Simulation summary

Calculations on a surface Ta atom (bonded to 5 N, and to F of the adsorbate; 0.5 Å below the adsorbate-free surface's top heavy atom; one of 2 alike) beside reacted CF4 (split into CF2 (on Ta) and 2 × F (on Ta)) on bare, distorted (100) surface of cubic TaN (coverage 0.65 × 10¹⁴ cm⁻²) with PBEsol ΔSCF on r2SCAN+rVV10 geometries (remark: its lab check passed, but had no case like this; the thin slab distorts; the surface is metastable, as it has a lower form; the slab is probably too thin, so it may be 0.4 eV off; its calibration, in a metal, may not carry over; other products may be lower) yield a Ta 4f7/2 core-level binding energy (CLBE, Fermi-level reference, aligned to one measured peak) of 24.12 eV.
Calculations on a surface Ta atom (bonded to H and 10 Ta; level with the adsorbate-free surface's top heavy atom; one of 2 alike) beside reacted EtOH (split into C2H5O (on Ta) and H (on Ta)) on adsorbate-free Ta (110) facet (coverage 0.81 × 10¹⁴ cm⁻²) with PBEsol ΔSCF on r2SCAN+rVV10 geometries (remark: other products may be lower) yield a Ta 4f7/2 core-level binding energy (CLBE, Fermi-level reference, aligned to one measured peak) of 22.00 eV and a Ta 4f7/2 CLS relative to the substrate component of 0.44 eV.
Calculations on a Ta atom (in C10H31N5Ta; bonded to 5 N, and to O of the surface) of reacted Ta(NMe2)5 (turned into C10H31N5Ta (with H from the slab, on O)) on α-cristobalite SiO2(101) with 4.9 single silanols per nm² (coverage 0.61 per nm²) with PBEsol ΔSCF on r2SCAN+rVV10 geometries (remark: its lab check passed, but had no case like this; its calibration, in a metal, may not carry over; other products may be lower; less sure for a transition metal in a compound) yield a Ta 4f7/2 binding energy (referenced to the vacuum level of the adsorbate-free surface, calibrated to one measured line) of 29.84 eV.
Calculations on a Ta atom (bonded to 5 Cl, and to Si of the surface) of intact adsorbed TaCl5 on bare Si(100), with buckled dimers (p(2×2)) (coverage 0.85 per nm²) with PBEsol ΔSCF on r2SCAN+rVV10 geometries (remark: its lab check passed, but had no case like this; partly dissociated, with a bond stretched by over 18%; its calibration, in a metal, may not carry over; at best metastable, as a reacted form is lower; less sure, as electrons probably drifted into a level that the hole pulls down; less sure for a transition metal in a compound) yield a Ta 4f7/2 binding energy (referenced to the vacuum level of the adsorbate-free surface, calibrated to one measured line) of 30.17 eV.
With HSE06 ΔSCF on r2SCAN+rVV10 geometries, we obtain for a Ta atom (bonded to 5 F, and to O of the surface) of intact adsorbed TaF5 on hydroxylated α-Al2O3(0001), with 15.3 bridging OH per nm² (coverage 0.73 per nm²) (remark: its lab check passed, but had no case like this; its calibration, in a metal, may not carry over; a bond of the surface opens; less sure, as electrons probably drifted into a level that the hole pulls down; less sure for a transition metal in a compound) a Ta 4f7/2 binding energy (referenced to the vacuum level of the adsorbate-free surface, calibrated to one measured line) of 32.97 eV.